DFT results

We ran DFT (r2SCAN) on AlFeSi$_{2}$ [Cmce] and found that its compression modulus is 167 GPa. When GeRhY [Pnma] is calculated with DFT (r2SCAN), the compression modulus is 127 GPa. When TiVW2 [Fm-3m] is calculated with DFT (r2SCAN), the compression modulus is 228 GPa. We ran DFT (r2SCAN) on perovskite-type CdO$_{3}$V and found that its compression modulus is 210 GPa. When B$_{4}$Ba$_{2}$Ir$_{5}$ [Fmmm] is calculated with DFT (r2SCAN), the compression modulus is 180 GPa. When AlZrN2 [P4/mmm] is calculated with DFT (r2SCAN), the compression modulus is 232 GPa. When Fe$_{8}$MgZr$_{3}$ [R3m] is calculated with DFT (r2SCAN), the compression modulus is 132 GPa. We ran DFT (r2SCAN) on Fe5Ga2B2 [Cmce] and found that its compression modulus is 170 GPa. We ran DFT (r2SCAN) on CuNbO3F [P-1] and found that its compression modulus is 94 GPa. We ran r2SCAN+rVV10 on FeTe$_{3}$V [P2$_{1}$/m] and found that its compression modulus is 27 GPa. When TiP2S6 [Fdd2] is calculated with r2SCAN+rVV10, the compression modulus is 15 GPa. We ran r2SCAN+U on LuVO3 [Pnma] and found that its compression modulus is 204 GPa. We ran r2SCAN+rVV10 on antiperovskite OSnYb$_{3}$ [Pm-3m] and found that its compression modulus is 73 GPa. When YAl7N8 [Cm] is calculated with DFT (r2SCAN), the compression modulus is 188 GPa. When Cu$_{9}$Ni$_{2}$Y$_{3}$ [Immm] is calculated with DFT (r2SCAN), the compression modulus is 114 GPa. When NaZn2InTe4 [I-42m] is calculated with r2SCAN+rVV10, the compression modulus is 38 GPa.